DFT results

Task: estimate the r²SCAN + transition-state theory with a kT/h prefactor result for an O vacancy near the interface of amorphous Al2O3 on amorphous In3GaZn2O8 (6.7 Å into the amorphous In3GaZn2O8 from interface 2, total charge 0, reaction: the O vacancy + H2 → 2 H on its cations) (remark: one path at one site in one model; an end point may not be fully relaxed; more than one step, with one saddle converged; not checked against measurements).
Answer: log10 kr (s⁻¹, ZPE-corrected, T = 125 °C) 4.4 and log10 kr (s⁻¹, ZPE-corrected, T = 400 °C) 8.1

Task: estimate the r²SCAN result for F interstitial migration in ditantalum nitride [P-31m, No. 162] (at the energy maximum along the (001) in-plane migration path, 4 Ta and 2 N around F).
Answer: closest F-Ta contact 2.09 Å, closest F-N contact 2.57 Å, separation of the fluorine atom from the closest ideal F-neighboring tantalum lattice site 1.72 Å and site-to-site distance d for the F jump 1.45 Å

Task: estimate the r²SCAN result for AuCuSn [I4/mmm, No. 139] (remark: not checked against measurements).
Answer: Cu s contribution to the projected density of states at the Fermi level 5 %, Cu p contribution to the projected density of states at the Fermi level 5 %, percentage Cu d character of the projected density of states at the Fermi level 11 %, Au s contribution to the projected density of states at the Fermi level 7 %, Au p contribution to the projected density of states at the Fermi level 5 % and percentage Au d character of the projected density of states at the Fermi level 10 %

Q: What does r²SCAN+rVV10 give for antipolar orthorhombic (Pbca) ZrO2 with Yb on 12.5% of the cation sites and compensating vacancies on 3.12% of the O sites (stress-free, one quasi-random Zr28Yb4O62 cell)?
A: The mean atomic charge of Yb from Bader analysis is 2.22 e, the mean atomic charge of Zr from Bader analysis is 2.68 e and the mean atomic charge of O from Bader analysis is -1.35 e.